At the LDA level, Ge₂Bi₃SbTe₈ (No. 8) shows a hole mass (harmonic mean over directions) of 0.329 m_e. At the r2SCAN level, a neutral Sc monovacancy in Mg₉LaSc₂ (No. 12) (supercell of 36 atoms) shows a density of states within about 0.4 eV of the Fermi level of 0.780 states/eV per atom. At the MS-PBEl level, a B substitutional on N (next to 1 Mo and 5 Ta) in Ta₃MoN₄ (No. 10) (substituted fraction x = 1/16) shows a density of states within about 0.4 eV of the Fermi level of 0.309 states/eV per atom. At the HISS level, MnCoPdAu₆ (No. 8) shows a volume of 16.6 Å³/atom. At the HSE06 level, the (101̄0) face of Ti₅Si (No. 155) (thickness t = 8.6 Å) shows a calculated band gap of 0.00 eV. At the r2SCAN level, the (010) face of TaNbW₆ (No. 44) (thickness t = 9.0 Å) shows a mean distance to the nearest neighbour of 2.703 Å, a distance between the film's outermost nuclei of 6.883 Å and a shortest distance between two atoms of 2.641 Å. At the vdW-DF3-opt1 level, Ba₅Sr₄Mg (No. 123) (remark: doubtful: it includes the strain energy of another functional's geometry) shows a formation energy of 0.02 eV/atom. According to optB88-vdW, Zr2NbPd (P4/mmm) has a density of states within about 0.2 eV of the Fermi level of 0.797 states/eV per atom and a mean Fermi velocity of 3.634 10⁵ m/s. At the r2SCAN+SOC level, the (11-20) surface of ScHfN2 (R-3m) (9.5 Å film) shows a density of states within about 0.2 eV of the Fermi level of 0.456 states/eV per atom. According to SevenNet-l3i5 (machine-learned potential), NbAl (No. 129) has an elastic constant C44 of 59.36 GPa, a Poisson's ratio (Hill average) of 0.362, a longitudinal speed of sound in a polycrystal of 5.604 km/s, a transverse speed of sound in a polycrystal of 2.605 km/s and an elastic Debye temperature of 338.6 K. According to r2SCAN+rVV10, Sr₂ZnPBi (No. 36) has a formation energy of -0.96 eV/atom. At the r2SCAN level, Ni₅GeSi (No. 123) shows a lattice constant a of 3.618 Å and a lattice constant c of 6.136 Å.